r2SCAN+rVV10 predicts that triclinic (C₄H₁₀N₂)(C₆H₆O₂) [P-1] has an energy above hull of 145 meV/atom, a cohesive energy of 4.56 eV/atom and a density of 1.38 g/cm³.
r2SCAN meta-GGA gives tetragonal Y₂Pd₃CuGe₄ [P-4m2] an electrons per atom (filled shells, Y 4d) of 2.0, a band centre from the Fermi level (filled shells, Y 4d) of -2.43 eV, an electrons per atom (filled shells, Pd 4d) of 9.2, a band centre from the Fermi level (filled shells, Pd 4d) of -3.89 eV, an electrons per atom (filled shells, Cu 3d) of 9.7 and a band centre from the Fermi level (filled shells, Cu 3d) of -3.22 eV.
r2SCAN+rVV10 gives monoclinic Sr₆S₅ [C2/m] a distance to the next valence band of 2.98 eV.
r2SCAN+U gives Tutton's salt Rb₂Ni(SO₄)₂·6H₂O an electrons per atom (filled shells, S 3p) of 1.2, a band centre from the valence band top (filled shells, S 3p) of -5.79 eV, an electrons per atom (filled shells, O 2p) of 5.0 and a band centre from the valence band top (filled shells, O 2p) of -3.22 eV.